Q: What does r2SCAN ΔSCF on r2SCAN+rVV10 geometries give for a surface Ru atom (bonded to H, O and 9 Ru, and to B of the adsorbate; 1.0 Å below the adsorbate-free surface's top heavy atom) beside intact adsorbed BH3 on Ru(0001) with a quarter monolayer of atomic oxygen adsorbed at hcp hollows in a (2×2) arrangement (adsorbed at an areal density of 0.99/nm²) (remark: its lab check passed, but had no case like this; at best metastable, as a reacted form is lower)?
A: The BE(Ru 3d5/2) relative to the Fermi edge with single-line experimental calibration is 280.26 eV, the Ru 3d5/2 core-level shift with respect to the substrate line is 0.27 eV, the Ru 3d5/2 initial-state shift vs. the substrate line is 0.21 eV and the screening component of the substrate-referenced ruthenium 3d5/2 binding-energy shift is 0.06 eV.

Q: What does PBEsol ΔSCF on r2SCAN+rVV10 geometries give for a surface Ru atom (bonded to 6 Al and 4 Ru, and to 2 C and Co of the adsorbate; 0.3 Å above the adsorbate-free surface's top heavy atom) beside reacted CoCp2 (split into C10H8Co (on Ru) and 2 × H (on Ru)) on bare RuAl(110) (coverage 1.00 per nm²) (remark: its lab check passed, but had no case like this; its calibration, in a metal, may not carry over; other products may be lower)?
A: The BE(Ru 3d5/2) relative to the Fermi edge with single-line experimental calibration is 279.15 eV.